{"compound": "lead cadmium tin sulfide (Pb₂Cd₂SnS₅)", "space_group": "R3m, no. 160", "method": "TPSS", "remark": "doubtful: it includes the strain energy of another functional's geometry", "formation energy [eV/atom]": -0.52}
{"compound": "iron tetraboride", "space_group": "Pnnm, no. 58", "system": "biaxial ε_∥ = +1.5%, (010) plane", "method": "GGA-PBEsol", "longest distance from B to its first shell of neighbours [Å]": 2.128, "strain normal to the (010) plane [%]": -0.556}